Relaxed structures from a DFT study of one Ga atom on free-standing monolayer 1T-PtSe2 with two Se vacancies, one in each face and as close as they can be

They can include metastable forms and reference structures, such as a clean host or a free molecule. Learned potentials proposed many of the starting structures, and made any amorphous part.

A slab (GaPt16Se30, net moment 1 μB), relaxed in r2SCAN+rVV10:
47
Lattice="14.737 0 0 -7.3685 12.7626 0 0 0 17" pbc="T T F"
Se 0.886 2.576 6.772
Se 11.972 2.628 6.816
Se 4.63 2.676 6.823
Se 8.323 2.664 6.85
Se -0.923 5.832 6.756
Se 2.78 5.847 6.79
Se 6.467 5.88 6.85
Se 10.134 5.854 6.828
Se -2.781 9.051 6.756
Se 0.939 9.053 6.754
Se 4.663 9.115 6.835
Se 8.259 9.058 6.816
Se -4.697 12.245 6.772
Se 2.855 12.247 6.835
Se -0.917 12.25 6.79
Pt 2.737 1.583 8.039
Pt 6.442 1.602 8.143
Pt -2.74 4.756 8.116
Pt 0.915 4.751 8.068
Pt 4.606 4.782 8.143
Pt -4.621 8.015 8.116
Pt -0.919 7.98 8.064
Pt 2.783 7.997 8.097
Pt -2.799 11.183 8.069
Pt 0.946 11.178 8.097
Pt -0.752 1.439 8.203
Pt 10.181 1.594 8.179
Pt 8.304 4.797 8.168
Pt 6.469 8.024 8.179
Pt 4.646 11.194 8.225
Pt -6.5 11.396 8.203
Se 4.538 0.524 9.424
Se -0.886 3.686 9.41
Se 2.72 3.672 9.424
Se -2.745 6.926 9.415
Se 0.913 6.911 9.396
Se -0.929 10.101 9.396
Se 2.733 10.089 9.438
Se -4.621 10.156 9.411
Se 8.301 0.524 9.459
Se 12.062 0.527 9.499
Se 6.45 3.727 9.487
Se 10.16 3.732 9.486
Se 4.602 6.931 9.459
Se 8.31 6.937 9.486
Se 6.485 10.187 9.499
Ga 0.475 0.277 10.246

A slab (GaPt16Se30, net moment 1 μB), relaxed in r2SCAN+rVV10:
47
Lattice="14.737 0 0 -7.3685 12.7626 0 0 0 17" pbc="T T F"
Se 4.716 2.726 7.098
Se 11.867 2.676 7.113
Se 8.248 8.944 7.113
Se 8.285 2.661 7.174
Se -0.917 5.845 7.176
Se 6.444 5.849 7.175
Se 2.761 5.86 7.19
Se 10.133 5.853 7.187
Se -2.767 9.05 7.176
Se 0.937 9.052 7.165
Se 4.647 9.113 7.218
Se -0.915 12.227 7.19
Se 2.845 12.235 7.218
Se 0.858 2.612 7.261
Se -4.679 12.203 7.261
Pt 2.775 1.604 8.547
Pt 6.442 1.601 8.5
Pt 10.114 1.596 8.527
Pt 0.917 4.789 8.526
Pt 4.605 4.783 8.501
Pt 8.288 4.788 8.501
Pt 11.974 4.778 8.502
Pt -0.914 7.983 8.489
Pt 2.783 8.006 8.503
Pt 6.437 7.965 8.528
Pt 10.123 7.985 8.501
Pt -2.764 11.165 8.526
Pt 0.954 11.174 8.504
Pt 13.699 1.689 8.639
Pt 8.311 11.023 8.64
Pt 4.655 11.199 8.609
Ga 0.798 0.465 9.472
Se 4.601 0.535 9.847
Se 8.273 0.527 9.847
Se 2.762 3.719 9.847
Se 6.445 3.723 9.831
Se 10.126 3.729 9.835
Se -2.744 6.927 9.833
Se 0.923 6.939 9.83
Se 4.591 6.906 9.847
Se 8.291 6.909 9.835
Se -0.899 10.095 9.831
Se 2.747 10.097 9.849
Se 11.942 0.558 9.898
Se -0.923 3.833 9.902
Se -4.512 10.049 9.902
Se 6.452 10.068 9.899

A slab (GaPt16Se30, net moment 1 μB), relaxed in r2SCAN+rVV10:
47
Lattice="14.737 0 0 -7.3685 12.7626 0 0 0 17" pbc="T T F"
Se 0.886 2.624 6.94
Se 4.779 2.797 6.884
Se -4.541 12.282 6.871
Se -0.909 12.293 6.91
Se 8.322 2.734 7.01
Se 11.943 2.69 6.973
Se -0.931 5.847 6.981
Se 2.764 5.855 7.01
Se -2.798 9.03 7.027
Se 0.927 9.039 6.952
Se 2.859 12.27 6.991
Se 6.478 5.944 7.118
Se 10.107 5.915 7.093
Se 4.653 9.077 7.13
Se 8.239 9.283 7.546
Pt 2.803 1.634 8.209
Pt 0.929 11.195 8.247
Pt 13.835 1.51 8.28
Pt 6.468 1.638 8.29
Pt 10.159 1.625 8.331
Pt 0.904 4.75 8.287
Pt -2.75 4.78 8.334
Pt -0.914 7.977 8.303
Pt 2.743 7.986 8.343
Pt -2.739 11.208 8.27
Pt 4.596 4.795 8.351
Pt 8.298 4.816 8.41
Pt -4.567 8.001 8.489
Pt 4.52 11.193 8.474
Ga -6.457 12.654 8.475
Pt 6.394 7.99 8.575
Se 8.296 0.533 9.615
Se 4.592 0.582 9.565
Se -0.907 3.722 9.638
Se 2.734 3.659 9.594
Se 0.897 6.9 9.641
Se -0.892 10.133 9.59
Pt 8.185 10.512 9.615
Se 12.031 0.573 9.653
Se 6.441 3.721 9.685
Se 10.153 3.725 9.689
Se -2.693 6.89 9.684
Se 4.502 6.863 9.744
Se 2.624 10.087 9.665
Se 8.308 6.895 9.845
Se -4.229 10.097 9.89
Se 5.919 9.993 10.129

A slab (GaPt16Se30, net moment 1 μB), relaxed in r2SCAN+rVV10:
47
Lattice="14.737 0 0 -7.3685 12.7626 0 0 0 17" pbc="T T F"
Se 11.87 2.463 7.008
Se -0.889 5.809 7.189
Se 2.787 5.849 7.228
Se 10.151 5.817 7.201
Se 6.472 5.87 7.234
Se 0.88 9.043 7.224
Se -2.802 9.053 7.17
Se 4.584 9.083 7.213
Se 8.259 9.12 7.193
Se 2.68 12.202 7.243
Se -4.706 12.339 7.172
Se 8.314 2.616 7.287
Se 4.674 2.685 7.272
Se -0.959 12.249 7.251
Se 0.878 2.626 7.386
Ga 13.277 0.262 7.616
Pt 8.114 11.438 8.417
Pt 2.78 1.661 8.496
Pt 12.026 4.658 8.464
Pt -0.966 7.962 8.51
Pt 2.744 7.988 8.543
Pt 10.101 7.996 8.498
Pt 6.452 8.05 8.538
Pt -2.859 11.192 8.494
Pt 4.537 11.174 8.524
Pt 10.157 1.547 8.582
Pt 6.454 1.593 8.612
Pt 0.94 4.81 8.571
Pt 4.633 4.806 8.576
Pt 8.313 4.784 8.556
Pt 0.857 11.146 8.582
Pt -0.056 1.356 9.193
Se 10.189 3.692 9.844
Se -2.789 6.82 9.774
Se 8.288 6.942 9.844
Se -1.042 10.082 9.85
Se -4.725 10.168 9.769
Se 6.436 10.237 9.792
Se 4.526 0.526 9.871
Se 8.303 0.508 9.936
Se -0.858 3.65 9.884
Se 2.782 3.741 9.912
Se 6.477 3.746 9.916
Se 0.888 6.934 9.862
Se 4.616 6.959 9.863
Se 2.633 10.039 9.943
Se 12.046 0.466 9.992
